Calculated properties

Compound	Symmetry	Case	Method	Remark	Result
Al-doped rutile TiO₂ with 2 Al replacing Ti and 1 O vacancy per 8 formula units	-	lowest arrangement found, (101) film at 0% biaxial strain, space group Cm, the ideal rutile cell's axes, single domain at 0 K and fixed strain	r2SCAN+rVV10 with PBEsol's Born charges and ε∞	this method missed its lab check; undoped rutile TiO2 comes out much too soft	lowest principal static dielectric constant 28.0; second-largest eigenvalue of the total (electronic + ionic) dielectric tensor 30.2; maximum static dielectric eigenvalue ε_max 67.8
a-InGaO (In:Ga = 1:1)	-	O atom (bonded to 3 In and 1 Ga; 2.33 Å from the defect) at an O vacancy (charge +2; the missing O was bonded to 1 In and 3 Ga; nearest metals In at 2.0 Å, Ga at 2.3 Å, Ga at 2.5 Å, Ga at 2.6 Å and Ga at 2.9 Å)	r2SCAN meta-GGA	not checked against measurements; a learned potential made the glass; without the cell's charged background, about 0.2 eV higher per unit of positive charge; with the core hole its sign may differ	initial-state O 1s core-level binding energy shift relative to the O average in the defect-free film 0.47 eV; O 1s binding energy shift without final-state effects, relative to the same atom in the absence of the defect 0.23 eV
beta-Ga₂O₃	-	O vacancy, threefold-coordinated O site with two tetrahedral Ga neighbors, +2 charge state, free-carrier scattering neglected, defect concentration 1×10²⁰ cm⁻³, T = 300 K, RTA	PBEsol (partly with r2SCAN force constants) + T-matrix and Boltzmann transport	the same calculation in r2SCAN missed its lab check on dopants that give free carriers; the defect's scattering is probably a little low; a lower structure may have been missed; this charge state may not be the stable one	frequency up to which the spectral thermal conductivity integrates to 50% of κ_lat 1.8 THz; phonon mean free path at 50% cumulative thermal conductivity 64 nm
clean (111) facet of Cu	-	reaction AlMe2(OiPr) → C5H12AlO* + H* (by C-H scission; AlMe2(OiPr) = isopropoxodimethylaluminium) at a full inhibitor layer of butanethiol (bound by BuSH → C4H9S* + ½ H2; 6.1 per nm²), less one molecule per cell,, 1.48 nm² slab cell, gas phase at 10 Pa	transition-state theory on optB88-vdW//r2SCAN+rVV10	not checked against measurements; an unconfirmed saddle; the inhibitors move aside, over an unknown barrier; with estimated vibrations	log10 of the surface reaction rate constant relative to the adsorbed state, k in s⁻¹, T = 250 °C -1.0
amorphous mixed oxide of indium, gallium and zinc in the atomic proportions 2:1:1	-	O atom (bonded to 1 In, 1 Ga and 1 Zn; 2.25 Å from the defect) at interstitial H (charge -1; as a hydroxyl; nearest metals Ga at 2.4 Å, In at 2.5 Å, In at 2.6 Å, Zn at 2.7 Å and In at 3.0 Å)	r2SCAN meta-GGA	not checked against measurements; a learned potential made the glass; it may ionize in a larger cell; metals trap two of the electrons, and in HSE06 such forms are almost never as stable as charge +1; without the cell's charged background, about 0.2 eV higher per unit of positive charge; with the core hole its sign may differ	initial-state O 1s core-level binding energy shift relative to the O average in the defect-free film -0.16 eV; O 1s binding energy shift without final-state effects, relative to the same atom in the absence of the defect -0.05 eV
perovskite BaTiO₃:Ga,F (1 Ga_Ti + 1 F_O per 8 f.u.)	-	most stable configuration found, fully relaxed, monoclinic Cm, pseudocubic a ≤ b ≤ c	PBEsol on r2SCAN+rVV10 geometries	not checked against measurements	average Born effective charge of Ga along the a axis 4.47 e; average Born effective charge of Ga along the b axis 4.47 e; average Born effective charge of Ga along the c axis 3.59 e; average Born effective charge of O along the a axis -3.06 e; average Born effective charge of O along the b axis -3.06 e; average Born effective charge of O along the c axis -2.71 e
gaseous PhCHO	-	name: benzaldehyde	CCSD(T)//ωB97X-D3(BJ)	-	first vertical ionization energy 9.74 eV; adiabatic ionisation potential (AIP) 9.50 eV; EA (adiabatic) 0.31 eV
VSi2	P6222	jump of one host Si atom into a neighboring Si vacancy, 2.56 Å jump with fractional vector 0.33, 0.65, 0	r2SCAN + a wind-force scattering model	this method missed its lab check; the calculated sign isn't robust; its sign is often wrong in transition metals	electromigration wind-force coefficient K, Z*_wind × ρ, with j parallel to the jump vector (negative = force in the direction of electron flow) 6 uOhm cm
the reaction IrF4* → IrF3* + F* on Al/Ir-terminated IrAl(110)	-	-	optB88-vdW//rev-vdW-DF2	the same calculation in rev-vdW-DF2 missed its lab check; the saddle has no imaginary mode on a rigid slab; further bonds break past the saddle	activation energy (Ea) relative to the adsorbed reactant state 0.67 eV
amorphous InGaZnO4	-	O atom (bonded to 1 Ga and 2 Zn; to 1 In, 1 Ga and 2 Zn without the defect; 2.90 Å from the defect) at an O vacancy (charge +2; the missing O was bonded to 1 Ga and 2 Zn; nearest metals Zn at 2.2 Å, Ga at 2.5 Å, Zn at 2.8 Å, Ga at 3.1 Å and Ga at 3.5 Å)	LAK on r2SCAN geometries	such values missed their lab check; a learned potential made the glass	electric quadrupole coupling constant C_Q of the O-17 nucleus 3.89 MHz
clean RuAl(110)	-	surface Al atom (bonded to 6 Ru and 4 Al, and to Cl and W of the adsorbate; level with the adsorbate-free surface's top heavy atom) beside reacted WOCl4 (split into Cl3OW (on Al and Ru) and Cl (on Al and Ru)), surface coverage 1.00 nm⁻²	r2SCAN ΔSCF on r2SCAN+rVV10 geometries	its lab check passed, but had no case like this; its calibration, in a metal, may not carry over; other products may be lower	Fermi-referenced Al 2p3/2 XPS binding energy calibrated to a single measured peak 72.40 eV
alpha-Al₂O₃	-	migration of the F_O–V_O pair, path: the lowest for long-range travel, charge +1	r2SCAN meta-GGA	a rival form or path lies close; a doubtful electronic state; not checked against measurements	lowest principal value of the elastic dipole difference, saddle point minus orientation-averaged ground state (positive = expansive) -2.0 eV; middle principal value of the elastic dipole difference between the transition state and the orientational average of the ground state, positive for expansion 6.1 eV; max. principal value of the migration dipole tensor, transition state minus orientational average of the ground state (> 0 for expansion) 10.6 eV
180°-twisted (antiparallel) SnSe₂ bilayer whose stacking slides from AbC AcB to AbC BaC	-	in-plane lattice strained +2% along both axes, site letters run upward, cations lowercase and anions uppercase	DFT-LDA	not checked against measurements; the LDA lacks long-range dispersion	interlayer cohesive energy 15.15 meV/Å²
antipolar orthorhombic (Pbca) HfO2 with Sn on 3.12% of the cation sites	-	stress-free, one quasi-random Hf31SnO64 cell	HSE06 on r2SCAN+rVV10 geometries	not checked against measurements	relative energy (polar Pca2_1 phase = 0) -12.3 meV per formula unit
gaseous HfMe(OMe)	-	name: methoxo(methyl)hafnium	ωB97M-V//ωB97X-D3(BJ)	-	energy of the relaxed cation relative to the cation at the neutral geometry -0.36 eV; anion relaxation energy (E_relaxed − E_neutral geometry) -0.09 eV
gas-phase dissociative electron attachment e⁻ + RhMeCl2 → RhMeCl⁻ + Cl	-	-	CCSD(T)//ωB97X-D3(BJ)	not checked against measurements; a ground state's spin is unsure	thermochemical threshold Eth(0 K) 0.85 eV
the gas-phase reaction SnHCl3 → SnHCl2 + Cl	-	-	PBE0-D3(BJ)	-	Sn-Cl internuclear distance to the outgoing ligand in the undissociated reactant 2.302 angstrom; total bond order to the leaving ligand (Wiberg-Mayer analysis) 0.85; relaxed force constant of the bond that breaks 241 N/m; Σq_Bader over the atoms of the leaving ligand, reactant state -0.55 e; non-ZPE-corrected dissociation energy to fragments in their unrelaxed geometries 373 kJ mol⁻¹
TiN(001)/a-Al₂O₃/TiN(001) stack with 5.2 extra O atoms per nm²	-	O atom (bonded to 3 Al at 1.75 to 1.97 Å; 5.5 Å into the amorphous Al2O3 from the electrode's outer plane) in a stack	LAK ΔSCF on r2SCAN geometries	atoms' shifts narrowly missed their lab check; one small model of the interface; the stack has a lower, rebuilt form; the shift's zero is unsure by a few tenths of an eV	O 1s binding energy shift relative to the average in amorphous Al₂O₃ at 3 to 5.5 Å from the metal 0.80 eV
fragmentation of gaseous BrF₅⁺ to BrF₄⁺ and a neutral F atom	-	-	ωB97M-V//ωB97X-D3(BJ)	not checked against measurements	reaction energy for dissociation at 0 K 0.24 eV
interstitial O₂ in a-InGaZnO with In:Ga:Zn = 3:2:1	-	relative to O₂ gas with EF at the conduction band minimum, for a void-adjacent site whose q = 0 configuration is triplet O₂ with neither O metal-bound	HISS	a learned potential made the glass; not checked against measurements, and a related check on crystals missed; without dispersion; one site in one model	formation energy of the defect in the 0 charge state 0.37 eV; formation energy of the defect in the -1 charge state 0.15 eV
amorphous mixed oxide of indium, gallium and zinc in the atomic proportions 5:1:6	-	Zn atom (bonded to 4 O at 1.94 to 2.00 Å), quenched structure 1, no defects	r2SCAN with semicore states	such values missed their lab check; a learned potential made the glass; the sign means little, as η is near 1	⁶⁷Zn quadrupolar coupling constant C_Q -18.5 MHz
the aqueous cleavage of the Si-O bond of Si(OH)-O at a bridgehead of the cage Si(OSiH2O)3SiH (a cluster model of SiO2) by water	-	3 further explicit waters, in pure water, associative path	ωB97M-V/SMD//B3LYP-D4	this method missed its lab check; the change with temperature is unreliable	activation free energy at 80 °C (largest rise from the reactants or any earlier minimum) 104.7 kJ mol⁻¹; decadic logarithm of the Eyring–Polanyi rate per bond in s⁻¹ at 80 °C in neat water -2.6; activation free energy at 160 °C (largest rise from the reactants or any earlier minimum) 121.1 kJ mol⁻¹; decadic logarithm of the Eyring–Polanyi rate per bond in s⁻¹ at 160 °C in neat water -1.6
Mo(100) + 5.1 N/nm² (adsorbed on the bare surface)	-	reaction NH3(g) → N(surface) + 3/2 H2(g), simulation cell with a 0.79 nm² cross-section parallel to the surface	r2SCAN+rVV10	this method missed its lab check; r2SCAN+rVV10's magnetism here may be an artefact	integral reaction energy at this coverage, averaged from zero coverage -1.73 eV
gaseous As(OMe)⁺	-	doublet, cation of: methoxoarsenic	ωB97X-D3(BJ)	-	Hirshfeld charge q(As) 0.81 e; methoxo ligand charge (Hirshfeld) 0.19 e; Hirshfeld spin density on As 0.89; sum of Hirshfeld atomic spin populations over the methoxo ligand 0.11